Within r²SCAN-D4//ωB97X-D3(BJ), gaseous GeOF (name: fluorooxogermanium) (remark: not checked against measurements) is found to have a vertical ionization potential of 11.15 eV, an adiabatic ionization energy of 10.39 eV, an electron affinity at the fixed neutral geometry of 2.93 eV, an adiabatic electron affinity (AEA) of 3.14 eV and a vertical photodetachment energy of the anion of 3.33 eV.
gaseous MoBr3 (name: molybdenum tribromide) was studied in r²SCAN-D4//ωB97X-D3(BJ) (remark: not checked against measurements), where its vertical ionization potential equals 8.51 eV, its adiabatic ionization energy equals 8.44 eV, its electron affinity at the fixed neutral geometry equals 1.92 eV, its adiabatic electron affinity (AEA) equals 2.53 eV and its vertical photodetachment energy of the anion equals 3.01 eV.
Within r²SCAN-D4//ωB97X-D3(BJ), gaseous InHF (name: fluorohydridoindium) (remark: not checked against measurements) is found to have a vertical ionization potential of 8.85 eV, an adiabatic ionization energy of 7.80 eV, an electron affinity at the fixed neutral geometry of 1.50 eV, an adiabatic electron affinity (AEA) of 1.87 eV and a vertical photodetachment energy of the anion of 2.06 eV.
gaseous WSF3 (name: trifluorosulfidotungsten) was studied in ωB97M-V//ωB97X-D3(BJ) (remark: not checked against measurements), where its vertical ionization potential equals 9.01 eV, its adiabatic ionization energy equals 8.10 eV, its adiabatic electron affinity (AEA) equals 2.38 eV and its vertical photodetachment energy of the anion equals 3.19 eV.
Within r²SCAN-D4//ωB97X-D3(BJ), gaseous SiMe(OEt)2 (name: diethoxo(methyl)silicon) (remark: not checked against measurements) is found to have a vertical ionization potential of 7.27 eV, an adiabatic ionization energy of 5.86 eV, an electron affinity at the fixed neutral geometry of 0.30 eV, an adiabatic electron affinity (AEA) of 0.98 eV and a vertical photodetachment energy of the anion of 1.74 eV.
Within B2GP-PLYP-D3(BJ)//ωB97X-D3(BJ), gaseous Ga(NMe3) (name: (trimethylamine)gallium) (remark: not checked against measurements) is found to have a vertical ionization potential of 4.71 eV and an adiabatic ionization energy of 4.64 eV.
Within r²SCAN-D4//ωB97X-D3(BJ), gaseous SeCl(OEt) (name: chloro(ethoxo)selenium) (remark: not checked against measurements) is found to have a vertical ionization potential of 8.66 eV, an adiabatic ionization energy of 8.36 eV, an electron affinity at the fixed neutral geometry of 0.22 eV, an adiabatic electron affinity (AEA) of 1.81 eV and a vertical photodetachment energy of the anion of 3.19 eV.
gaseous CH2Cl (name: chloromethyl radical) was studied in r²SCAN-D4//ωB97X-D3(BJ) (remark: not checked against measurements), where its vertical ionization potential equals 9.04 eV, its electron affinity at the fixed neutral geometry equals -0.19 eV and its vertical photodetachment energy of the anion equals 1.35 eV.
Within PBE0-D3(BJ)//ωB97X-D3(BJ), gaseous Zr(NH2)2 (name: diamidozirconium) (remark: not checked against measurements; a ground state's spin is unsure; not a one-electron transition, so may not be a spectrum's first strong band) is found to have a vertical ionization potential of 6.08 eV.
Within r²SCAN-D4//ωB97X-D3(BJ), gaseous SnCl2I2 (name: dichlorodiiodotin) (remark: not checked against measurements) is found to have a vertical ionization potential of 9.57 eV, an adiabatic ionization energy of 9.49 eV and an adiabatic electron affinity (AEA) of 2.88 eV.
Within r²SCAN-D4//ωB97X-D3(BJ), gaseous Y(iPr-fmd) (name: (N,N'-diisopropylformamidinato)yttrium) (remark: not checked against measurements) is found to have a vertical ionization potential of 4.70 eV and an adiabatic ionization energy of 4.58 eV.
gaseous YMe3 (name: trimethylyttrium) was studied in ωB97M-V//ωB97X-D3(BJ) (remark: not checked against measurements), where its vertical ionization potential equals 8.58 eV, its adiabatic ionization energy equals 7.84 eV, its electron affinity at the fixed neutral geometry equals 0.52 eV, its adiabatic electron affinity (AEA) equals 0.64 eV and its vertical photodetachment energy of the anion equals 0.73 eV.
Within PBE0-D3(BJ)//ωB97X-D3(BJ), gaseous SnMe(OH)2 (name: dihydroxo(methyl)tin) (remark: not checked against measurements) is found to have a vertical ionization potential of 8.15 eV, an adiabatic ionization energy of 7.21 eV, an electron affinity at the fixed neutral geometry of 1.56 eV, an adiabatic electron affinity (AEA) of 2.16 eV and a vertical photodetachment energy of the anion of 2.63 eV.
gaseous ZnEt(NEtMe) (name: ethyl(ethylmethylamido)zinc) was studied in r²SCAN-D4//ωB97X-D3(BJ) (remark: not checked against measurements), where its vertical ionization potential equals 7.20 eV and its adiabatic ionization energy equals 7.00 eV.
Within PBE0-D3(BJ)//ωB97X-D3(BJ), gaseous SnCl4 (name: tin tetrachloride) (remark: not checked against measurements) is found to have a vertical ionization potential of 11.60 eV, an adiabatic ionization energy of 11.07 eV, an electron affinity at the fixed neutral geometry of 1.40 eV, an adiabatic electron affinity (AEA) of 2.50 eV and a vertical photodetachment energy of the anion of 3.69 eV.
Within PBE0-D3(BJ)//ωB97X-D3(BJ), gaseous MnF2 (name: manganese difluoride) (remark: not checked against measurements) is found to have a vertical ionization potential of 11.60 eV, an adiabatic ionization energy of 11.07 eV, an electron affinity at the fixed neutral geometry of 0.96 eV, an adiabatic electron affinity (AEA) of 0.97 eV and a vertical photodetachment energy of the anion of 1.03 eV.
Within ωB97M-V//ωB97X-D3(BJ), gaseous TaCl4(OPh) (name: tetrachloro(phenoxo)tantalum) (remark: not checked against measurements) is found to have a vertical ionization potential of 8.97 eV, an adiabatic ionization energy of 8.37 eV, an electron affinity at the fixed neutral geometry of 1.71 eV, an adiabatic electron affinity (AEA) of 2.41 eV and a vertical photodetachment energy of the anion of 2.75 eV.
gaseous Ru(tBu-dad) (name: (1,4-di-tert-butyl-1,4-diazabutadiene)ruthenium) was studied in r²SCAN-D4//ωB97X-D3(BJ) (remark: not checked against measurements; a ground state's spin is unsure), where its vertical ionization potential equals 5.38 eV, its adiabatic ionization energy equals 5.27 eV, its electron affinity at the fixed neutral geometry equals 0.43 eV and its adiabatic electron affinity (AEA) equals 0.56 eV.
gaseous Co2(CO)8 (name: dicobalt octacarbonyl) was studied in B2GP-PLYP-D3(BJ)//ωB97X-D3(BJ) (remark: the double hybrid and the other functionals disagree; spin-contaminated), where its vertical ionization potential equals 9.72 eV.
gaseous iBu (name: isobutyl radical) was studied in B2GP-PLYP-D3(BJ)//ωB97X-D3(BJ) (remark: not checked against measurements), where its vertical ionization potential equals 8.25 eV, its IE_ad (rearranged cation structure) equals 6.46 eV and its vertical photodetachment energy of the anion equals 0.39 eV.
gaseous SnEt3 (name: triethyltin) was studied in B2GP-PLYP-D3(BJ)//ωB97X-D3(BJ) (remark: not checked against measurements), where its vertical ionization potential equals 6.90 eV, its adiabatic ionization energy equals 6.08 eV, its electron affinity at the fixed neutral geometry equals 0.98 eV, its adiabatic electron affinity (AEA) equals 1.60 eV and its vertical photodetachment energy of the anion equals 1.96 eV.
gaseous SiMe3(CH2tBu) (name: trimethyl(neopentyl)silane) was studied in r²SCAN-D4//ωB97X-D3(BJ) (remark: not checked against measurements), where its vertical ionization potential equals 9.20 eV and its adiabatic ionization energy equals 8.39 eV.
Within CCSD(T)//ωB97X-D3(BJ), gaseous As(OEt) (name: ethoxoarsenic) (remark: not checked against measurements) is found to have a vertical ionization potential of 8.11 eV, an adiabatic ionization energy of 7.84 eV, an electron affinity at the fixed neutral geometry of 0.74 eV, an adiabatic electron affinity (AEA) of 0.87 eV and a vertical photodetachment energy of the anion of 0.95 eV.
Within PBE0-D3(BJ)//ωB97X-D3(BJ), gaseous AsS (name: arsenic monosulfide) (remark: not checked against measurements) is found to have a vertical ionization potential of 8.06 eV, an adiabatic ionization energy of 8.00 eV, an electron affinity at the fixed neutral geometry of 1.53 eV, an adiabatic electron affinity (AEA) of 1.71 eV and a vertical photodetachment energy of the anion of 1.80 eV.